First-principles data

Within r²SCAN, zinc metagermanate (space group C2/c, no. 15) is found to have a mean atomic volume of 11.2 Å3/atom.

Within r2SCAN+rVV10, Ca4N2HI (space group R-3m, no. 166) is found to have an elongation of the Wulff shape of 1, a flatness of the equilibrium crystal habit of 1.437, a Wulff-shape surface energy Σγ_hkl A_hkl/ΣA_hkl of 0.54 J/m2, a 5 nm particle formation energy of -1.094 eV/atom and a degree of sphericity of the equilibrium crystal habit of 0.84.